Simulation summary

We ran r2SCAN+rVV10//rev-vdW-DF2 on the reaction AlH3Br* + ScBr2* → AlH2Br* + ScHBr2* on Al/Sc-terminated Al3Sc(111) (remark: this method puts whole depositions too far uphill) and found that its reaction energy for separately adsorbed reactants and products is -0.44 eV. We ran HISS on F on O's site in amorphous In-Ga-Zn oxide (In:Ga:Zn = 3:1:2) (at an O site originally bonded to Ga at 1.90 Å, In at 2.04 Å, In at 2.20 Å, Fermi level at the conduction band minimum, against ½F2 and ½O2) (remark: a learned potential made the glass; not checked against measurements; one site in one model) and found that its defect formation energy, q = +1 is -1.15 eV and its defect formation energy, q = -1 is 0.28 eV. When HfCl4 adsorbed on a full inhibitor layer of hexanethiol (bound by HexSH → C6H13S* + ½ H2; 6.1 per nm²), less one molecule per cell, on pristine W(110) (1.48 nm² supercell, gas pressure 10 Pa) is calculated with transition-state theory on r2SCAN+rVV10 (remark: not checked against measurements; the reference layer relaxed to a lower form; with estimated vibrations), the log10(equilibrium coverage) of the molecularly adsorbed species at 250 °C, as a fraction of sites and with reactions neglected is -8.9. We ran transition-state theory on r2SCAN+rVV10 on the reaction SiH2Cl2(g) → SiHCl2* + H* (dissociative adsorption) at the two atoms of one dimer (bare Si and bare Si) on clean 2×1-reconstructed Si(001) surface with one Ga atom at the nearest like surface site to which the reaction site is not bonded (periodic surface cell, 2.36 nm²) (remark: this method missed its lab check on barriers) and found that its log10 of the reaction rate per free site in s⁻¹ from the gas at 1 Torr and 400 °C is 2.4, its log10 of the reaction rate per free site in s⁻¹ from the gas at 1 Torr and 600 °C is 2.2, its log10 of the reaction rate per free site in s⁻¹ from the gas at 1 Torr and 800 °C is 2.1, its log10 of the reaction rate per free site in s⁻¹ from the gas at 1 Torr and 1000 °C is 2.1, its log10 of the rate constant in s⁻¹ from the adsorbed state at 400 °C is 9.2 and its log10 of the rate constant in s⁻¹ from the adsorbed state at 600 °C is 9.8. We ran r2SCAN ΔSCF on r2SCAN+rVV10 geometries on a Si atom (in C2H6ClSi; bonded to 2 C and Cl, and to O of the surface) of reacted SiMe2Cl2 (split into C2H6ClSi (on O and Ru) and Cl (on Ru)) on O(2×2)/Ru(0001) surface with hcp-site O at 1/4 ML coverage (adsorbed at a surface density of 0.99 × 10¹⁴ per cm²) (remark: its lab check passed, but had no case like this; other products may be lower) and found that its Si 2p3/2 core-level binding energy (CLBE, Fermi-level reference, aligned to one measured peak) is 101.34 eV. We ran ωB97M-V/SMD//B3LYP-D4 on the first transition state in the aqueous cleavage of the Si-O bond of Si(CH3)2-O in the ring Si(CH3)2O(SiH2O)2 (a cluster model of a low-k organosilicate) by F⁻ (3 further explicit waters, etchant at 1 mol/L, associative path; at this point: Si-F forms) and found that its Wiberg bond index of the Si–O bond to the leaving group is 0.69, its IAO-derived charge of the silicon center is 1.68 e, its partial charge on the leaving oxygen from intrinsic atomic orbital analysis is -1.00 e and its Wiberg bond order (WBO) of the forming silicon–fluorine bond is 0.23. When the aqueous cleavage of the Si-H bond of Si(GeH3)F2-H (a cluster model of SiGe) by OH⁻ (3 further explicit waters, etchant at 1 mol/L, associative path) is calculated with ωB97M-V/C-PCM//B3LYP-D4 (remark: this method missed its lab check; the change with temperature is unreliable; another path, with a much lower barrier, may be taken instead), the log10 of the Eyring rate constant per bond (s⁻¹) at 80 °C and 1 M etchant is 2.2. We ran r²SCAN on Ni-site Cu in amorphous Ni60Nb40 (averaged over the different sites) (remark: not checked against measurements; a learned potential made the glass; only 2 sites gave a value; sites were chosen for an easy hop of the host's atom) and found that its vacancy binding energy, Eb, with a neighbouring Ni vacancy (positive if attractive) is 0.04 eV and its barrier to jump into a neighbouring Ni vacancy is 0.21 eV. We ran ωB97X-D3(BJ) on the transition state for the gas-phase abstraction reaction NiCl2 + H → NiCl + HCl (on the doublet potential energy surface) and found that its d(Ni–Cl) of the breaking bond is 2.07 Å, its Ni–Cl Mayer BO (bond being broken) is 0.95, its H···Cl separation in the nascent bond is 1.94 Å and its Mayer bond order of the forming H-Cl bond is 0.22. We ran scalar-relativistic PBE0 on the isolated neutral Na–Rb diatomic system (lowest state found, E(AB) − E(A) − E(B)) (remark: not checked against measurements) and found that its V(r = 0.5 Å) is 858.0 eV, its V(r = 0.6 Å) is 502.0 eV, its V(r = 0.7 Å) is 296.1 eV, its V(r = 0.8 Å) is 182.0 eV, its V(r = 0.9 Å) is 118.0 eV and its V(r = 1 Å) is 80.33 eV. When the Be–Be pair (neutral atoms, isolated) (spin treatment: unrestricted, state: lowest found) is calculated with scalar-relativistic r2SCAN (remark: spin-contaminated, so the true ground state's may differ), the net number of unpaired spins at a separation of 2 Å is 0.00 and the net number of unpaired spins at a separation of 2.2 Å is 0.00. When an additional indium atom in the amorphous Ru50Ta50 matrix (initial guess: largest voids, structure relaxed, mean across sites) is calculated with RPBE on r2SCAN geometries (remark: not checked against measurements; a learned potential made the glass; some hops don't start from their lowest state), the dissolution energy at the saddle point of the lowest-barrier hop, relative to bulk In is 2.66 eV. When HfI2* → HfI* + I* on Si-terminated HfSi(210) (b < c < a) is calculated with harmonic transition-state theory on rev-vdW-DF2 (remark: this method missed its lab check on barriers), the 200 °C forward rate constant, log10(k/s⁻¹) is 2.4, the 300 °C forward rate constant, log10(k/s⁻¹) is 4.3, the 400 °C forward rate constant, log10(k/s⁻¹) is 5.5 and the log10 of the reverse rate constant in s⁻¹ at 300 °C, per site at unit coverages is 13.0. When Hf on Rh's site in Rh in Fm-3m is calculated with RPBE + defect scattering theory, the residual resistivity per atomic percent in the dilute limit is 2.71 μΩ cm per at.%. We ran optB88-vdW//rev-vdW-DF2 on the reaction NH3* + O* → NH2* + OH* on Ni/Si-terminated NiSi(010) (axes b < a < c) (remark: the same calculation in rev-vdW-DF2 missed its lab check) and found that its reaction barrier referenced to the separately adsorbed reactants is 0.50 eV. We ran CCSD(T)//ωB97X-D3(BJ) on gaseous GaMe2(nPr) (name: dimethyl(propyl)gallium) (remark: not checked against measurements) and found that its AIE is 8.17 eV.